Calculated properties

optB88-vdW//rev-vdW-DF2 predicts that the reaction Ru(C6H6)(chd)* → Ru(C6H6)* + chd* on Ru(0001) precovered with 10.1 H per nm² (1.59 nm² cell, chd: 1,3-cyclohexadiene) (remark: the same calculation in rev-vdW-DF2 missed its lab check on clean surfaces' barriers; the search may have missed a lower arrangement of the layer; only an estimate, as no saddle converged) has a transition-state energy relative to the adsorbed reactant of 5.13 eV and a saddle-point energy with respect to the gaseous reactant of 3.77 eV. rev-vdW-DF2 predicts that the BCl(a) → B(a) + Cl(a) dissociation step on the Mo(321) facet (remark: this method missed its lab check) has a transition-state energy relative to the adsorbed reactant of 0.02 eV.